DFT results

Calculations on Ba3 S2 Te1 (space group Pnma) (compare: mixture) with PBEsol against the same mixture relaxed again yield a PBEsol decomposition energy ΔE_decomp (compound minus competing-phase mixture) of 36 meV atom⁻¹.
With r²SCAN, we obtain for Pd3Se4 (space group Fd-3m) a theoretical density of 7.19 g/cc, a decomposition energy (negative if stable) of 36 meV atom⁻¹, a crystal binding energy relative to isolated atoms of 3.53 eV/atom and a density of states at the Fermi energy of 0.46 per eV per atom.
With r²SCAN, we obtain for BaAl2ZrO6 (space group Pbcn) a heat of formation of -3.36 eV/atom.
With r2SCAN+rVV10, we obtain for ScZrF7 (space group Imm2) a calculated smallest direct gap of 5.98 eV.
Calculations on Co2 O5 Sb2 (space group C2/m) with r2SCAN+U+rVV10 yield a mean atomic volume of 14.4 A^3/atom.
Calculations on tricobalt tetraselenide (space group C2/m) with PBEsol (remark: the magnetic order is undecided) yield a largest local moment of 0.21 Bohr magnetons, a μ_0M of 0.04 T, a spin polarization ratio at the Fermi energy (absolute value) of 20 % and an E(lowest non-FM order) − E(FM) of 0.0 meV per magnetic atom.
With r²SCAN, we obtain for Li2SrCr2Se5 (space group P1) a theoretical density of 4.59 g/cc, a decomposition energy (negative if stable) of 38 meV atom⁻¹ and a crystal binding energy relative to isolated atoms of 3.79 eV/atom.
Calculations on MnRuIrSi (space group F-43m) with r²SCAN (remark: the crystal is unstable) yield a reaction energy for releasing solid Mn of 0.45 eV per Mn atom.
Calculations on B1 Be1 P3 (space group I41md) with r²SCAN yield a heat of formation of -0.30 eV/atom.
Measurements on Ge0.25Se0.75 (alloy, amorphous) find a density of 4.35 g/cm³. With r2SCAN+rVV10, we obtain for Ge1 Se3 (space group C2/m) a theoretical density of 4.39 g/cc, a decomposition energy (negative if stable) of 154 meV atom⁻¹ and a crystal binding energy relative to isolated atoms of 3.11 eV/atom.
Calculations on Mn3 O8 Zn5 (space group Pm) with r2SCAN+U yield a largest local moment of 4.01 Bohr magnetons, a μ_0M of 0.00 T and an E(lowest non-FM order) − E(FM) of -76 meV per magnetic atom.
With r²SCAN, we obtain for the (211) surface of Hf3VPd4Sn4 (space group P-43m) a surface energy σ of 1.75 J m-2.